First-principles data

couple [WOCl$_{2}$(OH)$_{2}$(H$_{2}$O)]⁻(aq)/[WCl$_{2}$(OH)$_{4}$]²⁻(aq) by ωB97M-V/C-PCM//B3LYP-D4 with no outer waters and a literature proton hydration energy (remark: the same calculation in ωB97M-V/SMD missed its lab check) -> standard reduction potential vs. SHE -1.22 V
one-electron reduction of [Cu(H$_{2}$PO$_{4}$)$_{2}$(H$_{2}$O)$_{3}$] in water, yielding [Cu(H$_{2}$PO$_{4}$)$_{2}$(H$_{2}$O)]⁻ plus 2 free H$_{2}$O, ligand, in any protonation state: phosphate by PBE0-D3(BJ)/SMD//B3LYP-D4 with 12 explicit outer waters (remark: the method's mean absolute error on like measurements is 0.19 V) -> standard reduction potential vs. SHE -0.09 V
one-electron reduction of [Cu(C$_{7}$H$_{4}$O$_{3}$)(H$_{2}$O)$_{4}$] in water, yielding [Cu(C$_{7}$H$_{5}$O$_{3}$)(OH)]⁻ plus 3 free H$_{2}$O, ligand, in any protonation state: salicylate by r²SCAN-D4/SMD//B3LYP-D4 with 12 explicit outer waters (remark: the method's mean absolute error on like measurements is 0.30 V) -> standard reduction potential vs. SHE -0.40 V
aqueous reduction [MoO$_{3}$Cl$_{2}$(H$_{2}$O)]²⁻ + H⁺ + e⁻ → [MoOCl$_{2}$(OH)$_{3}$]²⁻ by r²SCAN-D4/SMD//B3LYP-D4 with no outer waters (remark: the same calculation in ωB97M-V/SMD missed its lab check; the method's mean absolute error on like measurements is 0.26 V) -> standard reduction potential vs. SHE -0.31 V
the aqueous half-reaction [TiF5(OH)]²⁻ + H⁺ + e⁻ ⇌ [TiF5(H2O)]²⁻ by ωB97M-V/SMD//B3LYP-D4 with 12 explicit outer waters (remark: the method's mean absolute error on like measurements is 0.19 V) -> standard reduction potential vs. SHE -0.06 V
aqueous redox couple [GeF$_{2}$(OH)$_{4}$]²⁻/[GeOF$_{2}$]²⁻, written as [GeF$_{2}$(OH)$_{4}$]²⁻ + 2 H⁺ + 2 e⁻ ⇌ [GeOF$_{2}$]²⁻ + 3 H$_{2}$O by PBE0-D3(BJ)/SMD//B3LYP-D4 with 12 explicit outer waters (remark: the method's mean absolute error on like measurements is 0.19 V) -> standard reduction potential vs. SHE -0.26 V
aqueous [TiF(H$_{2}$O)$_{5}$]³⁺/²⁺ couple by ωB97M-V/C-PCM//B3LYP-D4 with no outer waters and a literature proton hydration energy (remark: the same calculation in ωB97M-V/SMD missed its lab check) -> standard reduction potential vs. SHE 2.58 V
aqueous half-reaction [VOF3(OH)(H2O)]⁻ + e⁻ ⇌ [VOF3(OH)]²⁻ + H2O by PBE0-D3(BJ)/SMD//B3LYP-D4 with 12 explicit outer waters (remark: the method's mean absolute error on like measurements is 0.19 V) -> standard reduction potential vs. SHE 0.89 V
aqueous half-reaction [TiOF2(OH)2]²⁻ + H2O + H⁺ + e⁻ ⇌ [TiF2(OH)3(H2O)]²⁻ by ωB97M-V/SMD//B3LYP-D4 with 12 explicit outer waters (remark: the method's mean absolute error on like measurements is 0.19 V) -> standard reduction potential vs. SHE -0.44 V
aqueous reduction [GeF(OH)$_{3}$(H$_{2}$O)] + 2 H⁺ + 2 e⁻ → [GeF(OH)(H$_{2}$O)] + 2 H$_{2}$O by r²SCAN-D4/SMD//B3LYP-D4 with 12 explicit outer waters (remark: the method's mean absolute error on like measurements is 0.30 V) -> standard reduction potential vs. SHE -0.30 V
the aqueous half-reaction [TiF(OH)3(H2O)2] + e⁻ ⇌ [TiF(OH)3(H2O)2]⁻ by r²SCAN-D4/SMD//B3LYP-D4 with no outer waters and a literature proton hydration energy (remark: the same calculation in ωB97M-V/SMD missed its lab check; the method's mean absolute error on like measurements is 0.26 V) -> standard reduction potential vs. SHE -1.60 V
aqueous [Ni(NH$_{3}$)$_{5}$(H$_{2}$O)]³⁺/²⁺ couple by PBE0-D3(BJ)/SMD//B3LYP-D4 with 12 explicit outer waters (remark: the method's mean absolute error on like measurements is 0.19 V) -> standard reduction potential vs. SHE 1.63 V